Computed values

TASK predicts that As on Ga's site with added H near the interface of Al2O3 on As-terminated In0.5Ga0.5As(001) (8.3 Å into the In0.5Ga0.5As from interface 1, the upper As-terminated (001) face of In0.5Ga0.5As against Al2O3) (remark: one site in one model; shallow levels aren't counted; the passivant doesn't stay bonded at the defect) has a q(E<sub>F</sub> = E<sub>VBM</sub>), In<sub>0.5</sub>Ga<sub>0.5</sub>As of 1 e and a q (E<sub>F</sub> at In<sub>0.5</sub>Ga<sub>0.5</sub>As CBM) of -1 e.